First-principles data

Formula & Method & Remark & Result \\
\hline
GeAsTe glass (atomic ratio Ge:As:Te = 9:18:73) & r2SCAN+rVV10 & a learned potential made the glass & density 5.441 g/cm³; Young's modulus 19.681 GPa; mean coordination 2.440; mean bond length 2.698 Å; formation energy 0.098 eV/atom \\
GeSiTeSe glass (atomic ratio Ge:Si:Te:Se = 25:8:14:53) & r2SCAN+rVV10 & a learned potential made the glass & mean Born charge (Ge) 2.30 e; mean Born charge (Se) -1.35 e; mean Born charge (Si) 2.39 e; mean Born charge (Te) -0.40 e \\